DFT results

crystal, space group, case, method, result, experiment
(110)-oriented Au2Al surface, "Fm-3m, #225", 8.5 Å thick layer, HSE03, computed band gap 0.00 eV, "bulk Au2Al (phase not stated): band gap = 0 eV (metallic, no gap)"
Y4ScS4, I4/m, "(100) surface, 8.4 Å film", HISS, density of states within about 0.2 eV of the Fermi level 0.479 states/eV per atom, -